[r2SCAN+D3(BJ)-ATM] RbAlBrCl5 (P1) (remark: doubtful: it includes the strain energy of another functional's geometry): enthalpy of mixing ΔH_mix from the P1 end members RbAlBr6 and RbAlCl6 = -56.72 meV atom⁻¹
[r2SCAN] Cu2MoBr6 (R-3), -1.2% biaxial strain in the (0001) plane: net spin moment = 0.22 μB per atom
[r2SCAN+rVV10] Ge2S3Se (Pm), -1% biaxial strain in the (100) plane: strain energy = 2.604 meV atom⁻¹, half-trace of the in-plane stress tensor (compression negative) = -2.060 GPa
[r2SCAN] VIrGa (I4mm): DOS near EF (about ±0.2 eV) = 0.715 states/eV per atom, average band velocity magnitude at EF = 3.197 10⁵ m/s, direction-averaged Drude plasma frequency = 4.260 eV, in-plane Drude plasma frequency = 3.622 eV, c-axis unscreened plasma energy = 5.310 eV, ⟨ρλ⟩ (orientational average) = 10.99 10⁻¹⁶ Ω m²
[PBEsol] GaAsO4 (No. 65), on the lattice of AlAsO4: εs = 13.5
[PBEsol+DMFT] Ni3In2Ge (No. 191): calculated VBM–CBM gap = 0.00 eV
[PBEsol] Ba2MgCd3Ge4 (No. 21), +1% biaxial strain in the (001) plane, other dimensions held: DOS near EF (about ±0.2 eV) = 0.404 states/eV per atom, strain energy = 1.825 meV atom⁻¹, half-trace of the in-plane stress tensor (compression negative) = 1.109 GPa
[r2SCAN+D3(BJ)-ATM] La4AsPI4 (C2/m): mean atomic volume = 36.2 Å^3/atom